Simulation summary

Within BEEF-vdW, CNRuTi (space group Amm2) is found to have a ΔHf of -0.22 eV atom⁻¹.
Within DFT-HSE06, Ge3Pt2Si3Sr2 (space group C2) is found to have a mean density of states in a window of roughly ±0.4 eV centred on EF of 0.263 states/eV per atom and an energy of mixing ΔE_mix (reference states: SrPtGe3 and SrPtSi3, both in space group I4mm) of 4.611 meV per atom.
Within MACE-MPA-0 (machine-learned potential), AlInLaY (space group F-43m) is found to have a bulk modulus of 54 GPa.
low cristobalite (silicon dioxide) (+1% biaxial strain parallel to (110)) was studied in DFT-PBEsol, where its lowest optical-branch frequency at the BZ center (negative for an imaginary mode) equals 24.29 cm^-1.
Within DFT-HSE06, HfNiSi3Zr (space group Amm2) is found to have a ΔHf of -0.51 eV atom⁻¹.
Within PET-MAD-S 1.6+D3(BJ) (machine-learned potential), AgAlSe4Si (space group I-4) is found to have a lowest optical-branch frequency at the BZ center (negative for an imaginary mode) of 50.29 cm^-1, a direction-averaged lattice contribution to the thermal conductivity at 300 K of 2.083 W/m-K, an in-plane (⊥ c) lattice thermal conductivity at 300 K of 2.073 W/m-K, a c-axis lattice thermal conductivity at 300 K of 2.102 W/m-K and a κl,avg (300 K, no isotope scattering) of 2.117 W/m-K.
SnTi (space group P63/mmc) was studied in PET-OMAD-S (machine-learned potential) (remark: without LO-TO splitting), where its ω_max(Γ) equals 273 cm^-1.
Al2BGaN4 (space group I-42m) was studied in vdW-DF2, where its ΔHf equals -1.05 eV atom⁻¹.
Within AM05, CdMgSSe (space group P3m1) (+1% biaxial strain parallel to (0001)) is found to have a volume of 26.0 Å³ per atom.
CsRbK2Au2Sb2 (space group Pm) was studied in DFT-PBEsol (remark: doubtful), where its static relative permittivity equals 13.6.
TaNbC2 (space group R3m) was studied in DFT-PBEsol, where its in-plane ρ0 × λ (⊥ c) equals 72.99 10⁻¹⁶ Ω m², its ρ × λ parallel to the c axis equals 158.2 10⁻¹⁶ Ω m², its VRH Poisson's ratio equals 0.225, its longitudinal wave speed cL in a polycrystal equals 7.423 km s⁻¹, its transverse acoustic velocity vT in polycrystalline form equals 4.420 km s⁻¹ and its elastic-constant Debye temperature TD equals 651.4 K.
HfCo2Ag (space group P4/mmm) was studied in rVV10, where its volume equals 14.7 Å³ per atom.